Calculations on VWB4 in P-6m2 with PET-OMat-S (machine-learned potential) yield a bulk modulus K of 291 GPa.